Computed values

Crystal, Symmetry, Method, Lowest q = 0 optical phonon frequency ν_opt (minus sign if imaginary) [cm⁻¹]
NiMn4C2As, P-6m2, PBEsol, 79.67